First-principles data

Ag3ZnF6 (P21/c); r2SCAN; ΔHf: -1.63 eV per atom
AgHgSI (P212121); r2SCAN+rVV10; ΔHf: -0.26 eV per atom
Sc5Pd2Pt (I4/mcm); r2SCAN; ΔHf: -0.80 eV per atom
YRh2Ga5 (Immm); r2SCAN; ΔHf: -0.64 eV per atom
C16H8F6 (C2/c); r2SCAN+rVV10; ΔHf: -0.37 eV per atom
Sc4Au5In (P4/mmm); r2SCAN; ΔHf: -0.77 eV per atom
Rb3SmY2Se6 (C2/m); r2SCAN+rVV10; ΔHf: -2.04 eV per atom
TiTaInC (P-3m1); r2SCAN; ΔHf: -0.64 eV per atom
ordered InSb0.5P0.5 (P-4m2); r2SCAN+rVV10; ΔHf: -0.23 eV per atom
Ti6NbZn (P4/mmm); r2SCAN; ΔHf: 0.00 eV per atom
BaCaS2 (P63/mmc); r2SCAN+rVV10; ΔHf: -2.40 eV per atom
Ag2CuPdCl6 (P1); r2SCAN+rVV10; ΔHf: -0.68 eV per atom